Computed values

compound; symmetry; system; method; remark; result
the second intermediate in the aqueous cleavage of the Ti-O bond of TiF3-OTi(OH)3 (a cluster model of TiO2) by F⁻; -; "3 further explicit waters, etchant at 1 mol/L, a path on which the metal first binds the new group; at this point: with the bond whole and a new group other than water on the metal"; ωB97M-V/SMD//B3LYP-D4; -; Wiberg bond order (WBO) of the titanium–oxygen bond to the leaving group 0.42
(101) surface of α-cristobalite SiO₂ bearing 2.4 trimethylsiloxy and 2.4 OH groups per square nanometer; -; "surface O atom (bonded to H and Si, and to Ta of the adsorbate; 3.4 Å below the adsorbate-free surface's top heavy atom) beside intact adsorbed TaF5, areal coverage of 0.61 per square nanometer"; r2SCAN ΔSCF on r2SCAN+rVV10 geometries; "its lab check passed, but had no case like this; one of several forms of this termination"; "BE(O 1s) relative to E_vac of the surface prior to adsorption (single-line experimental calibration) 539.29 eV; EB(O 1s) − EB(substrate O 1s) 2.02 eV; initial-state component of the O 1s binding energy shift with respect to the substrate line 1.80 eV; final-state relaxation term in BE(O 1s) − BE(substrate O 1s) 0.22 eV"
α-AlF3(01-12) at its sixfold site; -; reaction Al* + 3 F* + DME(g) → Al vacancy + AlF3(DME)(g) (DME = 1,2-dimethoxyethane) at a top Al atom (originally bonded to 6 F), 1.92 nm² cell; ωB97M-V//r2SCAN+rVV10; not checked against measurements; overall reaction energy, normalized per atom removed 3.81 eV
a free-standing (010) film of 6 cation layers cut from polar orthorhombic (Pca21) Hf0.5Zr0.5O2; -; polar axis c, Hf and Zr in alternate planes, 2×1 cell, bare, doped with 1 Ti for Hf per 53 Å² cell, dopants in the outermost cation layer; PBEsol on r2SCAN+rVV10 geometries; the same calculation in r2SCAN+rVV10 missed its lab check; Ti seg. energy vs. mid-film position (favorable when negative) -0.666 eV per Ti
the aqueous conversion of [AsO(C2H3O2)2(OH)2]⁻ (trigonal bipyramidal, singlet, ligand bound by 2 carboxyl O) to [AsO2(C2H3O2)2]⁻ (tetrahedral, singlet, ligand bound by 2 carboxyl O); -; "balanced by liquid water; ligand, in any protonation state: acetate"; r2SCAN-D4/SMD//B3LYP-D4 with no outer waters; not checked against measurements; ΔG° at 25 °C 18.5 kJ/mol
wurtzite ZnO(101̄0) hydroxylated to 3.0 terminal and 3.0 bridging OH plus 3.0 adsorbed H₂O per nm²; -; "Al atom (in C2H6Al; bonded to 2 C, and to 2 O of the surface) of the adsorbed product of the step O-H* + AlMe3 → O-AlMe2* + CH4, areal coverage of 0.75 per square nanometer"; PBEsol ΔSCF on r2SCAN+rVV10 geometries; "not checked against measurements; the product may have lower forms"; core-level shift (CLS) of Al 2p3/2 relative to aluminum coordinated to 3 C in the free AlMe3 molecule -1.87 eV
nickel monoaluminide (NiAl); Pm3̄m, no. 221; Be diffusion via vacancies, substituting for Al, as a complex with a vacant Al site; r²SCAN; "this method missed its lab check; an upper bound"; activation energy for diffusion with a frozen-in vacancy concentration 2.11 eV
amorphous In-Ga oxide (In:Ga = 2:1); -; "O atom (bonded to 3 In; 3.58 Å from the defect) at interstitial H (charge -1; as a hydroxyl; nearest metals Ga at 2.4 Å, In at 2.5 Å, In at 2.7 Å, In at 2.9 Å and In at 3.0 Å)"; HSE06 on r2SCAN geometries; "such values missed their lab check; a learned potential made the glass; the structure isn't a minimum in HSE06; it may ionize in a larger cell; metals trap two of the electrons, and in HSE06 such forms are almost never as stable as charge +1"; ¹⁷O quadrupolar coupling constant C_Q 3.12 MHz
bare (0001)-oriented Ru; -; "band of the wag of CH2 bonded to C and two Ru (the lower in wavenumber of 2 such; one mode per cell) at the reacting site after the step Et* → CH2=CH2* + H* (earlier: Et is adsorbed alone), A_cell = 1.0 nm²"; r2SCAN+rVV10; the product may have lower forms; weight of the assigned motion in the band 80 %
reaction Rh(C2H4)2(acac)* → Rh(CH3C(O)CHC(CH2)O)(C2H4)2* + H* on Rh(111) precovered with 5.1 C2H5 per nm²; -; 1.57 nm² cell, acac: acetylacetonate; rev-vdW-DF2; "this method missed its lab check on clean surfaces' barriers; the barrier may be too high, as the path starts above the reactants' lowest state"; "ETS − EIS, with the adsorbed reactant as initial state 1.45 eV; saddle-point energy with respect to the gaseous reactant 0.76 eV"
aminated (001) surface of monoclinic HfO₂ with 3.8 bridging NH₂ and 3.8 bridging OH groups per nm²; -; "surface N atom (bonded to 2 H, and to O of the adsorbate; donating an H bond to O; 2.0 Å above the adsorbate-free surface's top heavy atom) beside reacted O3 (split into HO2 (with H from the slab, on Hf) and H2NO (with NH2 from the slab, with no bond to the surface)), areal coverage of 0.95 per square nanometer"; r2SCAN ΔSCF on r2SCAN+rVV10 geometries; "its lab check passed, but had no case like this; the surface is metastable, as it has a lower form; other products may be lower; less sure, as electrons probably drifted into a level that the hole pulls down"; BE(N 1s) relative to E_vac of the surface prior to adsorption (single-line experimental calibration) 406.88 eV
5-atom iron cluster supported on β-Si₃N₄(101̄0) bearing 4.5 NH₂ and 4.5 NH per square nanometre; -; most stable flat-lying geometry; r2SCAN+rVV10; "may include a change of the surface itself; the flat form isn't level"; "minimum Fe–Fe distance within the cluster 2.23 Å; nearest-neighbor distance to a surface N atom 2.09 Å; cluster charge by Bader (QTAIM) partitioning 0.10 e; net Hirshfeld spin moment of the cluster 15.9 μ_B; metal–support adhesion energy of the whole cluster, with the free cluster held in its adsorbed shape (positive if bound) 3.08 eV"
near-interface V_O, amorphous Al₂O₃ on 1L MoS₂; -; in a-Al₂O₃, 2.6 Å from interface 2, site bonded to 3 Al, EF at the monolayer MoS₂ VBM, referenced to molecular O₂; r2SCAN+rVV10; "one site in one model; a nearby site is lower; a lower state of another sort isn't counted; not converged with the cell's size; a lower structure may be missing; not checked against measurements"; ΔEf, charge state +2 3.16 eV
rhombohedral YOF; R-3m; Nb on Y's site; DD-RSH-CAM; -; full width at half maximum of the emission band at 300 K for hole capture at charge +1 0.85 eV
Hf(NH2)CpCl3 adsorbed on Hf/N-terminated HfN(100); -; -; RPBE//rev-vdW-DF2; the same calculation in rev-vdW-DF2 missed its lab check; formation energy E_f with respect to solid hafnium and gaseous CH₄, HCl, NH₃ and H₂ -1.34 eV
the aqueous reaction CH3C(O)OOH + GeF2(OH)(SiH3) → CH3COOH + GeF2(OH)(OSiH3); -; undissociated molecules at 1 mol/L in pure water, no explicit solvent; ωB97M-V/C-PCM//B3LYP-D4; checked against only a few measurements; change in Gibbs energy on reaction at 25 °C -418.5 kJ/mol